Simulation summary

Hf2FeNiIr2Al2 in #115; DFT (r2SCAN); sizes of spin moments (with spin-orbit coupling, Fe) 1.38 μB; sizes of spin moments (with spin-orbit coupling, Ni) 0.00 μB; net spin moment (with spin-orbit coupling) 0.00 μB per formula unit
C13H21BrN2O in #2; r2SCAN+rVV10; mean Bader basin volume (C) 9.5 Å³; mean Bader basin volume (H) 6.1 Å³; mean Bader basin volume (O) 19.8 Å³; mean Bader basin volume (N) 11.0 Å³; mean Bader basin volume (Br) 41.7 Å³
Mg6InBi in #123; DFT (r2SCAN); states at the Fermi level 0.38 per eV per atom
SrNiSn3 in #65; DFT (r2SCAN); mean interband ε2 from 800 to 2500 nm 23
SmBi2O4Br in #123; hybrid DFT (HSE06) (remark: 4f levels left out); calculated band gap 2.19 eV
NiWO4 in P21/c; r2SCAN+U shifted to the HSE06 gap; refractive index at 589 nm (at 11° from c) 2.53; refractive index at 589 nm (along b) 2.61; refractive index at 589 nm (at 35° from a) 2.77
KNa3Zn2Ge2 in #6; hybrid DFT (HSE06); calculated least direct gap 0.62 eV; calculated band gap with spin-orbit coupling 0.18 eV; calculated least direct gap with spin-orbit coupling 0.62 eV
LiBa3Pu2O9 in #8; r2SCAN shifted to the HSE06 gap; refractive index at long wavelengths 2.10; electronic permittivity 4.40; refractive index at 589 nm 2.17; birefringence at long wavelengths 0.047; birefringence at 589 nm 0.051; onset of direct absorption at 1 per μm 2.76 eV
AgCuBr2 in #8; r2SCAN+rVV10; mean electron effective mass 0.38 electron masses
Ti3Ta in Imm2; DFT (r2SCAN) (remark: With all its spins parallel, the crystal lies 3.7 meV per spin above this order in r2SCAN, which is far less than in the model. So its spins don't follow the model, and none of these values can be relied on); Curie Weiss temperature -75 K
La4AgTe2Se in #10; r2SCAN+rVV10; net spin moment (with spin-orbit coupling) 0.48 μB per formula unit
chalcopyrite ZnSnN2 in #122, Sn-119 Mossbauer data; DFT (r2SCAN); isomer shift against CaSnO3 or SnO2 (Sn) 1.00 mm/s; quadrupole splitting (Sn) 0.15 mm/s; field gradient Vzz (Sn) -1.87 ×10²¹ V/m²; field gradient's asymmetry (Sn) 0.00
Tb5Au2Bi in #140; DFT (r2SCAN); shear modulus 25.8 GPa; Young's modulus 68.5 GPa; Poisson ratio 0.33; density 10.7 g/cm³; hydrostatic bulk modulus 66.1 GPa; universal anisotropy index 0.65
Sr2Zn6Ge3 in P-62m; DFT (r2SCAN); mean Bader charge (Sr) 1.37 e; mean Bader charge (Zn) 0.03 e; mean Bader charge (Ge) -0.97 e
Ti6CoSb2 in #189; DFT (r2SCAN); formation energy -0.46 eV per atom
YRhPtAu in #47; DFT (r2SCAN); mean Bader charge (Y) 1.76 e; mean Bader charge (Rh) -0.42 e; mean Bader charge (Pt) -0.78 e; mean Bader charge (Au) -0.56 e
ZrV2Te6 in #12; r2SCAN+rVV10; plasma frequency 2.40 eV; rms Fermi velocity 3.40 ×10⁵ m/s; resistivity times mean free path 36.2 ×10⁻¹⁶ Ω m²; lowest plasma frequency 1.78 eV; highest plasma frequency 2.89 eV; resistivity times mean free path along best axis 27.1 ×10⁻¹⁶ Ω m²
Tl2CaThSe4 in #10; r2SCAN+rVV10; nearest neighbours (Th–Se) 2.87 Å; nearest neighbours (Ca–Se) 2.97 Å; nearest neighbours (Tl–Se) 3.27 Å
Ni3Sn in #225; DFT (r2SCAN); electrons per atom (filled shells, Ni 3d) 9.0; band centre from the Fermi level (filled shells, Ni 3d) -1.72 eV; electrons per atom (filled shells, Sn 5s) 1.4; band centre from the Fermi level (filled shells, Sn 5s) -8.85 eV; electrons per atom (filled shells, Sn 5p) 3.1; band centre from the Fermi level (filled shells, Sn 5p) -4.42 eV
V6WCr2 in #2; DFT (r2SCAN); largest spin moment within a sphere 1.66 μB
TmNiGa in #62; DFT (r2SCAN); reflectance (450 nm) 47 %; reflectance (550 nm) 55 %; reflectance (633 nm) 58 %; reflectance (650 nm) 58 %
Cu2PdGeSe4 in #121; DFT (r2SCAN); nearest neighbours (Cu–Se) 2.39 Å; nearest neighbours (Ge–Se) 2.41 Å; nearest neighbours (Pd–Se) 2.49 Å
PdSbTe in #198; DFT (r2SCAN); field gradient Vzz (Pd) -1.74 ×10²¹ V/m²; field gradient's asymmetry (Pd) 0.00; quadrupole coupling size (Pd) 27.7 MHz; highest NQR line (Pd) 8.32 MHz; field gradient Vzz (Sb) 21.3 ×10²¹ V/m²; field gradient's asymmetry (Sb) 0.00
Y2CO in #15; DFT (r2SCAN); bulk modulus 139 GPa
SrCuAs2 in #139; DFT (r2SCAN); quadrupole coupling size (Cu) 8.80 MHz; highest NQR line (Cu) 4.40 MHz
CoPtSnO6 in #102; r2SCAN+U; formation energy -1.15 eV per atom
ScTiCoRh in #99; DFT (r2SCAN); net magnetic moment 0.25 μB per atom
NpRu2 in #227; DFT (r2SCAN); interband ε2 (3 eV) 22; interband ε2 (5 eV) 11
DyAgPb in #186; DFT (r2SCAN); electrons per atom (filled shells, Dy 5d) 2.1; band centre from the Fermi level (filled shells, Dy 5d) -2.49 eV; electrons per atom (filled shells, Ag 4d) 9.7; band centre from the Fermi level (filled shells, Ag 4d) -5.55 eV; electrons per atom (filled shells, Pb 6s) 1.5; band centre from the Fermi level (filled shells, Pb 6s) -9.42 eV
TbMn4Al8 in #139; DFT (r2SCAN); electrons per atom (filled shells, Tb 5d) 2.4; band centre from the Fermi level (filled shells, Tb 5d) -2.50 eV; electrons per atom (filled shells, Mn 3d) 5.8; band centre from the Fermi level (filled shells, Mn 3d) -2.40 eV; electrons per atom (filled shells, Al 3p) 2.3; band centre from the Fermi level (filled shells, Al 3p) -3.63 eV
Ag9AlS6 in #1; DFT (r2SCAN); nearest neighbours (Al–S) 2.24 Å; nearest neighbours (Ag–S) 2.47 Å
MgCo2IrC in #123; DFT (r2SCAN); states at the Fermi level 0.28 per eV per atom